Calculated properties

When Si_ad on Mo/Si-terminated C11b-MoSi2(103) (bulk-terminated surface) is calculated with PBEsol + transition-state theory with r2SCAN vibrations (remark: the same calculation in r2SCAN missed its lab check on pure metals' adatoms; this ideal face wouldn't be stable in equilibrium), the log10 of the defect diffusivity perpendicular to [010] in cm²/s at 300 °C is -9.7. We ran RPBE + transition-state theory with r2SCAN vibrations on interstitial Mo in Al8Mo3 (C2/m) (cell with β = 101°) (remark: the same calculation in r2SCAN missed its lab check on diffusion in compounds; its lowest form is Mo on Al's site plus Al interstitial; a lower path may exist; the path runs obliquely to this direction) and found that its lg D of the migrating defect in the [001] direction (c axis), D in cm² s⁻¹, 300 °C is -11.4. We ran RPBE + transition-state theory with r2SCAN vibrations on the Si vacancy on Si-terminated ThSi2-type LaSi2(101) (ideal cut) (remark: the same calculation in r2SCAN missed its lab check on pure metals' adatoms; its lowest form is 2 × Si vacancy plus Si adatom; a lower form of the defect may exist; may not be converged with the cell's size; another, rearranged cut of this plane is lower; this ideal face wouldn't be stable in equilibrium) and found that its lg D_defect (D in cm²/s, 300 °C, along [010]) is -12.5. We ran r2SCAN + transition-state theory with r2SCAN vibrations on the Pd vacancy on Si-terminated MnP-type PdSi(100) (ideal cut) (remark: this method missed its lab check on pure metals' adatoms; its lowest form is Si vacancy plus Si on Pd's site; another, rearranged cut of this plane is lower; this ideal face wouldn't be stable in equilibrium) and found that its lg D_defect (D in cm²/s, 300 °C, along [010]) is -12.4.